Simulation summary

Task: estimate the N12-SX result for the (100) surface of PoGa2Se4 [I4/m] (11.3 Å film).
Answer: conduction band minimum below the vacuum level 4.22 eV

Task: estimate the PET-OMat-S (machine-learned potential) result for Te substituting for Sb in NaMgSb [P4/nmm] (1 in 16).
Answer: substitutional energy -0.58 eV

Q: What does GGA-PBEsol give for a Sb dopant on a Bi site (Sb_Bi) in cesium bismuth chloride Cs3Bi2Cl9 [P321, trigonal] (sublattice concentration 1/4)?
A: The cell parameter a is 7.632 Å, the cell length c is 9.349 Å, the average nearest-neighbor distance at the 6-coordinate dopant site is 2.650 Å and the change in cell volume per atom is -0.288 %.

Task: estimate the optB86b-vdW result for a (010)-oriented surface of Mg6SSe5 [C2/m, monoclinic] (11.5 Å thin film).
Answer: conduction band minimum below the vacuum level 3.92 eV

Q: What does HSE give for a neutral Zn vacancy defect (Vac_Zn) (7-fold site) in Sr-Mg-Zn compound Sr4MgZn3 [Pmm2, orthorhombic] (32-atom supercell, referenced to the pure elements) (remark: doubtful: it includes the strain energy of another functional's geometry)?
A: The ΔE_f is 0.54 eV.

Q: What does GGA-PBEsol give for the samarium scandium silicide SmScSi [I4/mmm, tetragonal]?
A: The density of states within about 0.2 eV of the Fermi energy is 4.120 states/eV per atom, the electron spin polarization in an energy window around E_F is 91.39 % and the maximum spin magnetic moment on a single atom is 5.639 Bohr magnetons.

Q: What does HSE give for a (010)-oriented surface of Pd-Au-Cu compound Pd3Au4Cu [C2/m, monoclinic] (8.0 Å thin film)?
A: The theoretical VBM–CBM gap is 0.00 eV.

Task: estimate the GGA-PBEsol result for a two-dimensional crystal of Sb6S4Te5 (remark: doubtful).
Answer: ionization energy 5.09 eV

Q: What does HSE give for a neutral O vacancy defect (Vac_O) (site 1 of 10) in tantalum niobium oxide Ta3NbO10 [P1, triclinic] (28-atom supercell, referenced to the pure elements)?
A: The ΔE_f is 6.41 eV.

Task: estimate the PBEsol+DMFT result for a Fe dopant on a Co site (Fe_Co) (site 1 of 5) in Rh-Co compound RhCo4 [P-6m2, hexagonal] (doped with 12.5% iron).
Answer: maximum dynamically screened moment of a d shell in the paramagnetic state 1.479 Bohr magnetons and largest instantaneous d-shell magnetic moment 2.282 Bohr magnetons

Task: estimate the r²SCAN result for a film, in (110) orientation, of Mg-Nb-Co compound MgNbCo2 (approximately 11 Å thick) (remark: doubtful).
Answer: vacuum work function 4.31 eV

Q: What does r²SCAN give for a (100)-oriented surface of Mg-Sc-Hf compound MgScHf [P4/nmm, tetragonal] (9.5 Å thin film)?
A: The average nearest-neighbor distance ⟨d_NN⟩ is 3.063 Å, the extent of the slab's atomic coordinates along the surface normal is 8.441 Å and the smallest interatomic separation is 2.934 Å.

Task: estimate the DFT-LDA result for a neutral Te vacancy in a sheet of AlGeTe3 (40-atom cell).
Answer: conduction band minimum below the vacuum level 4.45 eV

Task: estimate the DFT-LDA result for ZrTiGe2O8 [I-4] (remark: doubtful: it includes the strain energy of another functional's geometry).
Answer: mixing enthalpy with respect to I41/a ZrGeO4 and I41/a TiGeO4 14.21 meV atom⁻¹

Task: estimate the r²SCAN result for a neutral Hg vacancy defect (Vac_Hg) in magnesium cadmium mercury sulfide MgCd2HgS4 [Pm, monoclinic] (32-atom supercell, referenced to the pure elements).
Answer: ΔE_f 3.46 eV

Q: What does r²SCAN give for the (100) surface of Sr2Cu3O5 [Cmmm] (3.9 Å film)?
A: The specific surface energy is 1.11 J/m^2.

Q: What does HSE give for neutral interstitial Sr (Sr_i) in Sr-Au compound Sr2Au [Pnnm, orthorhombic] (24 atoms per supercell)?
A: The density of states within about 0.4 eV of the Fermi energy is 0.625 states/eV per atom.

Q: What does r²SCAN give for the zirconium tantalum carbide Zr4TaC4 [I4/m, tetragonal]?
A: The cell parameter a is 7.298 Å, the cell length c is 4.742 Å, the D_calc is 7.808 g/cm^3, the average nearest-neighbor distance ⟨d_NN⟩ is 2.213 Å and the smallest interatomic separation is 2.211 Å.

Q: What does r²SCAN give for a neutral Pt vacancy defect (Vac_Pt) in Pt-Cu compound Pt2Cu3 [P42/m, tetragonal] (supercell size: 40 atoms, chemical potential limit: Cu-rich)?
A: The ΔE_f is 0.96 eV.

Q: What does HSE give for a Co dopant on a Ta site (Co_Ta) in A15 Ta3Au [Pm-3n, cubic] (sublattice concentration 1/24)?
A: The density of states within about 0.4 eV of the Fermi energy is 0.789 states/eV per atom.

Q: What does DFT-LDA give for the Sc-Zr-In compound ScZr4In5 [P4/mmm, tetragonal]?
A: The density of states within about 0.2 eV of the Fermi energy is 0.783 states/eV per atom.

Task: estimate the r²SCAN result for Si11C [P-4m2, tetragonal].
Answer: density of states within about 0.4 eV of the Fermi energy 0.044 states/eV per atom

Q: What does r²SCAN give for an Al dopant on a Ge site (Al_Ge) (next to 5 Ge, 2 Mo and 3 Ti) in titanium molybdenum germanide TiMo2Ge6 [C222, orthorhombic] (sublattice concentration 1/24)?
A: The substitutional energy is -0.59 eV.

Task: estimate the PET-OMat-S (machine-learned potential) result for a neutral Cu-on-Mn antisite in MnCu2Al Heusler alloy [Fm-3m] (32-atom cell, from the pure elements).
Answer: ΔE_f 0.11 eV